Task: estimate the r2SCAN result for AuMn (Pm-3m).
Answer: near-Fermi-level density of states (DOS, window half-width ≈ 0.4 eV) 0.424 states/eV per atom, highest Γ-point phonon frequency of the simulation cell 178.3 cm-1 and largest atomic spin magnetic moment 4.220 μB
Experiment gives AuMn (distorted CsCl type, P4/mmm) an ordered moment of 3.5 μB (for Mn).